Calculated properties

Formula & Space group & Case & Method & Ionization energy [eV] \\
\hline
Sn$_4$GeS$_3$Te$_2$(0 1 0) slab & R3m, No. 160 & slab thickness = 8.3 Å & DFT (LDA) & 4.80 \\
SnBiSbTe$_4$ & R3m, No. 160 & 2D form, 2 monolayers & DFT (LDA) & 5.06 \\
In$_3$P$_2$Sb(11$\bar{2}$0) slab & P3m1, No. 156 & slab thickness = 8.7 Å & DFT (LDA) & 5.13 \\
ordered Hf$_{0.5}$Zr$_{0.5}$S$_2$ & - & 2D form & DFT-PBEsol & 6.45 \\